DFT results

Task: estimate the DFT (PBEsol) result for Cu3Ir3Ni2Pt in P31m (remark: doubtful: it includes the strain energy of another functional's geometry).
Answer: energy of mixing from IrNiCu and IrPtCu in the P3m1 structure -17.98 meV/atom

Task: estimate the DFT (PBEsol) result for Cu3Ir3NiPt2 in P31m (remark: doubtful: it includes the strain energy of another functional's geometry).
Answer: energy of mixing from IrNiCu and IrPtCu in the P3m1 structure -12.27 meV/atom